DFT results

bare GaN(10-10), ordered monolayer of the carboxylic acid C19H38O2 (R-COOH → RCOO* + H*, R = octadecyl, H* on a surface anion), 2.43 molecules per nm², 2 per cell / optB88-vdW on rev-vdW-DF2 geometries (remark: this kind of calculation missed its lab check; such changes were mostly too negative) / vacuum level shift ΔE<sub>vac</sub> on coating, excluding band bending -1.08 eV
pristine RuO<sub>2</sub>(110), ordered monolayer of the phosphonic acid C6H7O3P (R-PO(OH)2 → RPO3H* + H*, R = phenyl, H* on a surface anion), 1-molecule cell, 2.55 molecules/nm² / BEEF-vdW on rev-vdW-DF2 geometries (remark: this kind of calculation missed its lab check; r2SCAN+rVV10's magnetism here may be an artefact; such changes were mostly too negative; without spin, though the layer may be magnetic) / ΔΦ -0.97 eV
(110) face of bare tungsten, ordered monolayer of the alcohol C10H5F17O (R-OH → RO* + ½ H2, R = 1H,1H,2H,2H-perfluorodecyl), 1-molecule cell, 3.54 molecules/nm² / r2SCAN+rVV10 on rev-vdW-DF2 geometries (remark: this kind of calculation missed its lab check; such changes were mostly too negative) / ΔΦ -0.14 eV
bare Cu(110), ordered monolayer of the amine C18H39N (R-NH2 → RNH2*, R = octadecyl), 4.46 molecules per nm², 2 per cell / r2SCAN+rVV10 on rev-vdW-DF2 geometries (remark: this kind of calculation missed its lab check; such changes were mostly too negative; a thicker slab binds a little more weakly) / ΔΦ -2.56 eV
uncovered (0001) surface of the hexagonal phase of La<sub>2</sub>O<sub>3</sub>, ordered monolayer of the thiol C10H5F17S (R-SH → RS* + H*, R = 1H,1H,2H,2H-perfluorodecyl, H* on a surface anion), 1-molecule cell, 2.49 molecules/nm² / optB88-vdW on rev-vdW-DF2 geometries (remark: this kind of calculation missed its lab check; such changes were mostly too negative; includes a rearrangement of the surface) / vacuum level shift ΔE<sub>vac</sub> on coating, excluding band bending 0.00 eV
bare tetragonal SrTiO3(001), SrO-ended, ordered monolayer of the thiol C4H10S (R-SH → RS* + H*, R = butyl, H* on a surface anion), 1-molecule cell, 3.3 molecules/nm² / optB88-vdW on rev-vdW-DF2 geometries (remark: this kind of calculation missed its lab check; such changes were mostly too negative) / vacuum level shift ΔE<sub>vac</sub> on coating, excluding band bending 2.24 eV
(110) face of bare tantalum, ordered monolayer of the phosphonic acid C11H26NO3P (R-PO(OH)2 → RPO3H* + ½ H2, R = 11-aminoundecyl), 1-molecule cell, 4.35 molecules/nm² / BEEF-vdW on rev-vdW-DF2 geometries (remark: this kind of calculation missed its lab check; such changes were mostly too negative) / ΔΦ -1.95 eV
bare Al(111), ordered monolayer of the carboxylic acid C9H18O2 (R-COOH → RCOO* + ½ H2, R = octyl), 3.63 molecules per nm², 1 per cell / rev-vdW-DF2 (remark: this kind of calculation missed its lab check; such changes were mostly too negative; a thicker slab binds a little more weakly) / ΔΦ -1.49 eV
(111) face of bare platinum, ordered monolayer of the alcohol C8H18O (R-OH → RO* + ½ H2, R = octyl), 1-molecule cell, 5 molecules/nm² / optB88-vdW on rev-vdW-DF2 geometries (remark: this kind of calculation missed its lab check; such changes were mostly too negative; noisy by about 0.05 eV) / ΔΦ -1.22 eV
bare Au(111), ordered monolayer of the carboxylic acid C12H25NO2 (R-COOH → RCOO* + ½ H2, R = 11-aminoundecyl), 5.49 molecules per nm², 2 per cell / r2SCAN+rVV10 on rev-vdW-DF2 geometries (remark: this kind of calculation missed its lab check; such changes were mostly too negative; without the herringbone reconstruction) / ΔΦ -1.37 eV
bare CoSi2(111), ending in a Si-Co-Si trilayer, ordered monolayer of the thiol C10H5F17S (R-SH → RS* + ½ H2, R = 1H,1H,2H,2H-perfluorodecyl), 2-molecule cell, 2.34 molecules/nm² / rev-vdW-DF2 (remark: this kind of calculation missed its lab check; such changes were mostly too negative) / ΔΦ -0.33 eV
bare Ti(0001), ordered monolayer of the carboxylic acid C5H10O2 (R-COOH → RCOO* + ½ H2, R = butyl), 4.49 molecules per nm², 1 per cell / BEEF-vdW on rev-vdW-DF2 geometries (remark: this kind of calculation missed its lab check; r2SCAN+rVV10's magnetism here may be an artefact; such changes were mostly too negative; a carboxylate has bent over, and binds through its carbon too; without spin, though the layer may be magnetic) / ΔΦ -1.29 eV